Crystal & Space group & Theory & Remark & Formation energy from the elements [eV per atom] & lab value \\
\hline
ZrCoBi & #216 & DFT-PBE & doubtful & -0.4 & - \\
PbHg5SeTe5 & #156 & DFT-PBE & - & -0.2 & - \\
Co5PdNi4 & #156 & DFT-PBE & doubtful: it includes the strain energy of another functional's geometry & 0.1 & - \\
ordered Ge0.5Sn2.5N4 & #6 & DFT-PBE & - & 0.3 & - \\
zinc-blende strontium oxide & - & MACE-MPA-0 (machine-learned potential) & - & -2.7 & SrO (rock salt, Fm-3m): formation enthalpy = -141 kcal/mol \\
Sr2NbHfO6 & #123 & TPSS & doubtful: it includes the strain energy of another functional's geometry & -3.1 & - \\
In6PAs3Sb2 & #25 & DFT-PBE & doubtful: it includes the strain energy of another functional's geometry & -0.2 & - \\
ordered AlP0.5As0.5 & #160 & DFT (LDA) & doubtful: it includes the strain energy of another functional's geometry & -0.5 & - \\